{"compound": "Pbcn ZrO₂ (111) slab in vacuum (3 cation layers)", "system": "orientation given in the axes of a 5.0 × 5.6 × 5.2 Å cell, both faces clean", "method": "r²SCAN+rVV10", "remark": "not checked against measurements; the Pbcn crystal isn't quite a minimum; it may have no barrier to the lower form; only metastable", "effective coordination number in cation layer 1, counted from the surface with the higher vacuum level": 4.8, "effective coordination number in cation layer 2, counted from the surface with the higher vacuum level": 5.7, "effective coordination number in cation layer 3, counted from the surface with the higher vacuum level": 4.9}
{"compound": "a free-standing (010) film of 6 cation layers cut from polar orthorhombic (Pca21) HfO2", "system": "polar axis c, with 2 × (O replaced by NH) on each face per 26 Å² cell", "method": "r²SCAN+rVV10", "remark": "not checked against measurements", "CN_eff (cation layer 1 from the surface, two-face average)": 5.7}